Calculated properties

cubic diamond (C), O_C–B_C center, charge 0, spin 1/2, about Cs symmetry, nucleus: C with 4 C at 1.48 to 1.54 Å, 1.48 Å from the atom with the most spin, mean of 2 alike by PBEsol on HSE06 geometries => isotropic ¹³C hyperfine coupling constant -20.6 MHz, ¹³C anisotropic hyperfine parameter b (A∥ = a + 2b) 1.25 MHz, Voronoi spin population of the atom 0.005 electrons
4H-SiC (space group P63mc, no. 186), C_i–Mg_Si center, 4H polytype, charge -1, spin 1/2, on the quasi-cubic site of Si, about Cs symmetry, nucleus: C with 4 Si at 1.86 to 1.90 Å, 3.03 Å from the atom with the most spin, mean of 2 alike by r²SCAN on HSE06 geometries (remark: in a test radical the isotropic part was over 25% off the all-electron value) => isotropic ¹³C hyperfine coupling constant 13.1 MHz, ¹³C anisotropic hyperfine parameter b (A∥ = a + 2b) 1.95 MHz